crystal	space group	case	functional	remark	conduction band minimum below the vacuum level [eV]	measured
MoS2Se2W	Cm	sheet, 1 layer	PBE+D3(BJ)	doubtful	3.5	-
wurtzite gallium(III) antimonide(11-20) surface	P6_3mc	4.3 Å film	GGA-PBEsol	-	3.9	GaSb (F-43m): electron affinity 4.06 eV (approximate value)
Sb2SeTe2	-	sheet	GGA-PBEsol	-	4.4	-
GaAl2PAs2	I-4m2	(100) surface, 8.0 Å film	RPBE	-	4.0	-
ordered Sb2Se1.5Te1.5	-	sheet	LDA	doubtful	4.7	-
B2NP(11-20) surface	R3m	7.2 Å film	GGA-PBEsol	-	4.9	-
AlGaInSb3(100) surface	Imm2	8.9 Å film	AM05	-	3.7	-
monoclinic InGaO3	C2/m	(100) surface, 19.1 Å film	GGA-PBE	-	4.8	-
GeO (germanium(II) oxide)	P4/nmm	sheet, 1 layer	LDA	-	3.8	-
BiSbSeTe2	R3m	sheet, 2 layers	PBE+D3	doubtful	3.6	-
I4LaSr(001) surface	C2/c	6.2 Å film	GGA-PBE	-	2.6	-
BaBiBrO2(100) surface	I4mm	8.1 Å film	SCAN	-	2.8	-
CaO4Zn3(010) surface	Amm2	11.8 Å film	HSE06@PBE	-	3.7	-
CdI2-type magnesium diiodide	-	sheet, 2 layers	LDA	-	3.0	-
wolframite-type zinc tungsten oxide(001) surface	-	10.0 Å film	GGA-PBEsol	-	4.8	-
ordered HgS0.5Se0.5(11-20) surface	P3m1	6.4 Å film	GGA-PBEsol	-	4.5	-
MoS2 (molybdenum(IV) sulfide)	-	sheet	GGA-PBE	-	4.3	-
α-germanium monotelluride(11-20) surface	R3m	10.4 Å film	HSE06@PBE	-	4.1	GeTe (R3m): electron affinity 4.2 eV (2e+20 carriers per cm³, from Al-Al2O3-GeTe junction, tunnelling)
ZrSi3O8	Cmmm	(010) surface, 9.5 Å film	GGA-PBE	-	4.3	-
As2Ga5P2Sb(010) surface	Cm	4.0 Å film	LDA	-	3.8	-
ordered Si0.5Sn0.5(0001) surface	P-6m2	21.1 Å film, hydrogen-capped	GGA-PBEsol	-	4.2	-
CaI6LaNa(11-20) surface	P312	4.0 Å film	GGA-PBE	-	3.7	-
ordered Si0.5Ge0.5(100) surface	Pmma	9.9 Å film, hydrogen-capped	r²SCAN	-	3.4	-
SSeW	P-3m1	sheet, 4 layers	GGA-PBE	-	3.6	-
Bi2SeTe2	-	sheet, under -1% of biaxial strain in its plane	HSE06	-	4.2	-
GeBi2Te4	R3m	sheet, 1 layer	r2SCAN+rVV10	doubtful	4.2	-
orthorhombic zinc germanium dinitride(010) surface	-	9.7 Å film	HSE06@PBE	-	4.1	-
ordered Mg0.5Zn0.5Se(11-20) surface	R3m	6.1 Å film	LDA	-	3.7	-
wurtzite zinc(II) selenide(10-10) surface	-	6.9 Å film	LDA	-	3.8	ZnSe (F-43m): electron affinity 4.09 eV (300 K)
MoS5SeW2	Cm	sheet, 2 layers	LDA	doubtful	4.5	-
CdO	Fm-3m	(110) surface, 11.7 Å film	HSE06	-	5.1	-
GaAl4Sb5	Imm2	(010) surface, 10.9 Å film	LAK	-	4.0	-